Computed values

compound & theory & remark & result \\
\hline
InP/AlAs (substrate: In₀.₅Al₀.₅P(001)) & HSE06+SOC & - & band offset CBM(AlAs) − CBM(InP) 0.314 eV; band offset VBM(InP) − VBM(AlAs) 0.241 eV; calculated band gap of InP 1.425 eV; calculated band gap of AlAs 1.979 eV \\
LaScO₃/PbSnO₃ (substrate: PrScO₃(001)) & a dielectric-dependent hybrid+SOC & this method failed a lab check: barrier for electrons & band offset CBM(PbSnO₃) − CBM(LaScO₃) -2.479 eV \\
PbHfO₃/PbZrO₃ (substrate: PbHfO₃(001)) & a dielectric-dependent hybrid+SOC & this method failed a lab check: barrier for electrons & band offset CBM(PbZrO₃) − CBM(PbHfO₃) 0.160 eV \\
In₀.₇₅Al₀.₂₅P/In₀.₂₅Ga₀.₇₅As (substrate: In₀.₇₅Al₀.₂₅P(001)) & HSE06+SOC & - & band offset CBM(In₀.₂₅Ga₀.₇₅As) − CBM(In₀.₇₅Al₀.₂₅P) -0.517 eV; band offset VBM(In₀.₇₅Al₀.₂₅P) − VBM(In₀.₂₅Ga₀.₇₅As) -0.603 eV; calculated band gap of In₀.₇₅Al₀.₂₅P 1.963 eV; calculated band gap of In₀.₂₅Ga₀.₇₅As 0.843 eV \\
Mg0.1875Zn0.8125O/Cd0.0625Zn0.9375O on Cd0.0625Zn0.9375O(0001) & HSE06+SOC & - & band offset CBM(Cd₀.₀₆₂₅Zn₀.₉₃₇₅O) − CBM(Mg₀.₁₈₇₅Zn₀.₈₁₂₅O) -0.396 eV; calculated band gap of Mg₀.₁₈₇₅Zn₀.₈₁₂₅O 2.865 eV; calculated band gap of Cd₀.₀₆₂₅Zn₀.₉₃₇₅O 2.293 eV \\
In₀.₈₇₅Ga₀.₁₂₅As₀.₅Sb₀.₅/In₀.₂₅Al₀.₅Ga₀.₂₅Sb (substrate: In₀.₁₈₇₅Al₀.₈₁₂₅Sb(001)) & HSE06+SOC & - & band offset CBM(In₀.₂₅Al₀.₅Ga₀.₂₅Sb) − CBM(In₀.₈₇₅Ga₀.₁₂₅As₀.₅Sb₀.₅) 0.957 eV; band offset VBM(In₀.₈₇₅Ga₀.₁₂₅As₀.₅Sb₀.₅) − VBM(In₀.₂₅Al₀.₅Ga₀.₂₅Sb) -0.008 eV; calculated band gap of In₀.₈₇₅Ga₀.₁₂₅As₀.₅Sb₀.₅ 0.108 eV; calculated band gap of In₀.₂₅Al₀.₅Ga₀.₂₅Sb 1.057 eV \\
Zn₀.₈₇₅Mg₀.₁₂₅S/Zn₀.₃₁₂₅Cd₀.₆₈₇₅S (substrate: Zn₀.₅₆₂₅Mg₀.₄₃₇₅S(001)) & HSE06+SOC & - & band offset CBM(Zn₀.₃₁₂₅Cd₀.₆₈₇₅S) − CBM(Zn₀.₈₇₅Mg₀.₁₂₅S) -0.893 eV; band offset VBM(Zn₀.₈₇₅Mg₀.₁₂₅S) − VBM(Zn₀.₃₁₂₅Cd₀.₆₈₇₅S) -0.150 eV; calculated band gap of Zn₀.₈₇₅Mg₀.₁₂₅S 3.351 eV; calculated band gap of Zn₀.₃₁₂₅Cd₀.₆₈₇₅S 2.308 eV \\
GaAs/In₀.₁₂₅Al₀.₈₇₅As (substrate: GaAs(110)) & HSE06+SOC & - & band offset CBM(In₀.₁₂₅Al₀.₈₇₅As) − CBM(GaAs) 0.097 eV; band offset VBM(GaAs) − VBM(In₀.₁₂₅Al₀.₈₇₅As) 0.411 eV; calculated band gap of GaAs 1.304 eV; calculated band gap of In₀.₁₂₅Al₀.₈₇₅As 1.813 eV \\
Ge/Zn₀.₉₃₇₅Cd₀.₀₆₂₅Se (substrate: Ge(110)) & HSE06+SOC & this method failed a lab check: barrier for electrons & band offset CBM(Zn₀.₉₃₇₅Cd₀.₀₆₂₅Se) − CBM(Ge) 0.015 eV \\
SrZr₀.₂₅Ti₀.₇₅O₃/Ba₀.₅Pb₀.₅HfO₃ (substrate: PrScO₃(001)) & a dielectric-dependent hybrid+SOC & this method failed a lab check: barrier for electrons & band offset CBM(Ba₀.₅Pb₀.₅HfO₃) − CBM(SrZr₀.₂₅Ti₀.₇₅O₃) 0.727 eV \\
Hg₀.₄₃₇₅Zn₀.₅₆₂₅Se/GaAs₀.₅₆₂₅Sb₀.₄₃₇₅ (substrate: AlAs₀.₆₂₅Sb₀.₃₇₅(110)) & HSE06+SOC & this method failed a lab check: barrier for electrons & band offset CBM(GaAs₀.₅₆₂₅Sb₀.₄₃₇₅) − CBM(Hg₀.₄₃₇₅Zn₀.₅₆₂₅Se) 0.611 eV \\
Ge/Si₀.₂₁₈₇₅Ge₀.₇₈₁₂₅ (substrate: Si₀.₂₅Ge₀.₇₅(001)) & HSE06+SOC & - & band offset CBM(Si₀.₂₁₈₇₅Ge₀.₇₈₁₂₅) − CBM(Ge) 0.008 eV; band offset VBM(Ge) − VBM(Si₀.₂₁₈₇₅Ge₀.₇₈₁₂₅) 0.226 eV; calculated band gap of Ge 0.704 eV; calculated band gap of Si₀.₂₁₈₇₅Ge₀.₇₈₁₂₅ 0.938 eV \\
In₀.₅Al₀.₅As/In₀.₈₇₅Al₀.₁₂₅As₀.₃₁₂₅P₀.₆₈₇₅ (substrate: In₀.₃₇₅Al₀.₆₂₅As(001)) & HSE06+SOC & - & band offset CBM(In₀.₈₇₅Al₀.₁₂₅As₀.₃₁₂₅P₀.₆₈₇₅) − CBM(In₀.₅Al₀.₅As) -0.224 eV; band offset VBM(In₀.₅Al₀.₅As) − VBM(In₀.₈₇₅Al₀.₁₂₅As₀.₃₁₂₅P₀.₆₈₇₅) 0.057 eV; calculated band gap of In₀.₅Al₀.₅As 1.468 eV; calculated band gap of In₀.₈₇₅Al₀.₁₂₅As₀.₃₁₂₅P₀.₆₈₇₅ 1.300 eV \\
KTaO3/Ba0.5Sr0.5Zr0.5Sn0.5O3 on PrScO3(001) & a dielectric-dependent hybrid+SOC & this method failed a lab check: barrier for electrons & band offset CBM(Ba₀.₅Sr₀.₅Zr₀.₅Sn₀.₅O₃) − CBM(KTaO₃) 2.587 eV \\
PbHfO₃/SrZrO₃ (substrate: PbHfO₃(001)) & a dielectric-dependent hybrid+SOC & this method failed a lab check: barrier for electrons & band offset CBM(SrZrO₃) − CBM(PbHfO₃) 1.222 eV \\
In0.375Ga0.625As/In0.625Ga0.375As on In0.625Ga0.375As(001) & HSE06+SOC & - & band offset CBM(In₀.₆₂₅Ga₀.₃₇₅As) − CBM(In₀.₃₇₅Ga₀.₆₂₅As) -0.071 eV; band offset VBM(In₀.₃₇₅Ga₀.₆₂₅As) − VBM(In₀.₆₂₅Ga₀.₃₇₅As) 0.072 eV; calculated band gap of In₀.₃₇₅Ga₀.₆₂₅As 0.520 eV; calculated band gap of In₀.₆₂₅Ga₀.₃₇₅As 0.520 eV \\